Within DFT-r2SCAN, LaInTeO6 (space group P312) is found to have an electronic permittivity of 3.69, an ionic permittivity of 9.93, a refractive index of 1.92, a birefringence of 0.072, a reflectance below the gap of 0.099 and an electronic polarisability of 14.7 Å³ per formula unit.